Computed values

Formula, System, Theory, Remark, Result
tetragonal (P4mm) BaTiO3(001) sandwiched between SrO-terminated SrRuO3(001) electrodes under short-circuit conditions, "25 cation planes thick, ending in TiO2, cubic perovskite SrRuO3 strained to fit the film, abrupt single-domain model, at the interface that the polarization points away from", r²SCAN+rVV10, not checked against measurements, "interfacial Ti–Sr contact density (Ti in the film, Sr in the electrode) 25.4 per nm²; shortest contact distance between film Ti and electrode Sr atoms 3.40 angstrom; mean interfacial bond length between film Ti and electrode Sr 3.40 angstrom; interfacial Ba–Sr contact density (Ba in the film, Sr in the electrode) 6.4 per nm²; shortest contact distance between film Ba and electrode Sr atoms 3.90 angstrom; mean interfacial bond length between film Ba and electrode Sr 3.90 angstrom"
tetragonal (P4mm) PbTiO3(001) sandwiched between SrO-terminated SrRuO3(001) electrodes under short-circuit conditions, "17 cation planes thick, ending in TiO2, at -1% biaxial strain, cubic perovskite SrRuO3 strained to fit the film, abrupt single-domain model, at the interface that the polarization points toward", r²SCAN+rVV10, not checked against measurements, "interfacial Ti–Sr contact density (Ti in the film, Sr in the electrode) 27.1 per nm²; shortest contact distance between film Ti and electrode Sr atoms 3.40 angstrom; mean interfacial bond length between film Ti and electrode Sr 3.40 angstrom; interfacial Pb–Sr contact density (Pb in the film, Sr in the electrode) 6.8 per nm²; shortest contact distance between film Pb and electrode Sr atoms 4.03 angstrom; mean interfacial bond length between film Pb and electrode Sr 4.03 angstrom"